First-principles data

BLYP+D3(BJ) run on hexagonal HgO finished: lowest zone-centre optic mode frequency (negative when imaginary) = 37.53 cm-1
PBEsol run on Pb2HfZrO6 (space group #146) finished: lowest zone-centre optic mode frequency (negative when imaginary) = 86.01 cm-1, orientationally averaged electronic relative permittivity εr,∞ = 5.182, long-wavelength index of refraction (isotropic average) = 2.276
r²SCAN run on CsK2F3 (space group P-3m1) finished: lowest zone-centre optic mode frequency (negative when imaginary) = 61.24 cm-1, average lattice thermal conductivity at room temperature = 1.535 W/(m·K), lattice thermal conductivity κ⊥ (normal to c) at room temperature = 1.704 W/(m·K), κL along the c axis at room temperature = 1.198 W/(m·K), Tr(κL)/3 at room temperature with zero isotopic mass variance = 1.537 W/(m·K)
r²SCAN run on CsK2P (space group Fm-3m) finished: lowest zone-centre optic mode frequency (negative when imaginary) = 72.87 cm-1, orientationally averaged electronic relative permittivity εr,∞ = 5.841, long-wavelength index of refraction (isotropic average) = 2.417, ne − no = 0.000
r²SCAN run on LuScTi4Co6 (space group #139), at a pressure of 7.5 GPa finished: lowest zone-centre optic mode frequency (negative when imaginary) = 100.0 cm-1
PET-OMat-S (machine-learned potential) run on AuAsTe4 (space group #12), at a pressure of 1.5 GPa finished: lowest zone-centre optic mode frequency (negative when imaginary) = 43.68 cm-1
PBEsol run on MgPb3S4 (space group #12) finished: lowest zone-centre optic mode frequency (negative when imaginary) = 50.52 cm-1
PBEsol run on La3SnN (space group #44) finished: lowest zone-centre optic mode frequency (negative when imaginary) = 56.83 cm-1, e-ph coupling constant = 0.778, 300 K electron mean free path = 2.322 nm
AM05 run on Ag2TeI4 (space group I4/m), +1.6% biaxial strain in the (100) plane finished: lowest zone-centre optic mode frequency (negative when imaginary) = 30.68 cm-1
LDA+U run on TiSn2O6 (space group #162) finished: lowest zone-centre optic mode frequency (negative when imaginary) = 63.98 cm-1
r²SCAN run on β-MoB (space group #63), +2.4% (100) biaxial strain finished: lowest zone-centre optic mode frequency (negative when imaginary) = 194.8 cm-1
r²SCAN run on Cr3SnGe2 (space group P6/mmm) finished: lowest zone-centre optic mode frequency (negative when imaginary) = 86.26 cm-1
PET-OMat-S (machine-learned potential) run on MoCo2 (space group #71) finished: lowest zone-centre optic mode frequency (negative when imaginary) = 135.9 cm-1
PBEsol run on BeCdSn2As4 (space group #82) finished: lowest zone-centre optic mode frequency (negative when imaginary) = 57.39 cm-1
PET-OMat-S (machine-learned potential) run on RuRh2Pt (space group #119), +1% uniaxial strain parallel to [001] finished: lowest zone-centre optic mode frequency (negative when imaginary) = 143.4 cm-1
MACE-MPA-0 (machine-learned potential) run on InGaAl2N4 (space group C2/m), at 8 GPa finished: lowest zone-centre optic mode frequency (negative when imaginary) = 120.8 cm-1